First-principles data

intermetallic Ta₄Ru₂NiAl₉ in #99 (under biaxial strain of -3% in the (001) plane) was studied in MGGAC, where its electronic density of states near the Fermi level (within about 0.4 eV) equals 0.561 states/eV per atom.

Within vdW-DF3-opt1, NiCu10Al3 in P3m1 (at 4 GPa) (remark: doubtful) is found to have an electronic density of states near the Fermi level (within about 0.4 eV) of 0.398 states/eV per atom.

Within WC, ordered NiPdGe₀.₅Si₀.₅ in #123 is found to have an electronic density of states near the Fermi level (within about 0.4 eV) of 0.466 states/eV per atom.

Within MS-PBEl, intermetallic MgZrCoRh in #111 (in the unit cell of MgZrRuRh) is found to have an electronic density of states near the Fermi level (within about 0.4 eV) of 0.437 states/eV per atom.

Within r2SCAN, InGa6As5Bi2 in Imm2 (+2.25% biaxial strain in the (001) plane, other dimensions held) is found to have an electronic density of states near the Fermi level (within about 0.4 eV) of 0.067 states/eV per atom, an energy difference ΔE with respect to the unstrained lattice of 10.05 meV atom⁻¹ and an average in-plane normal stress (+ tensile, − compressive) of 2.731 GPa.

MnRhAsO in Pmmn (spins parallel) was studied in WC, where its electronic density of states near the Fermi level (within about 0.4 eV) equals 0.488 states/eV per atom and its maximum local spin moment equals 3.695 Bohr magnetons.

Within rMS-RPBEl, Ti2Ta2Se7Te in Pm (-3% biaxial strain in the (001) plane, other dimensions held) is found to have an electronic density of states near the Fermi level (within about 0.4 eV) of 0.423 states/eV per atom.

Within LDA, intermetallic RhSn₂ in #62 (+1.8% shear deformation between [001] and [100]) is found to have an electronic density of states near the Fermi level (within about 0.4 eV) of 0.482 states/eV per atom.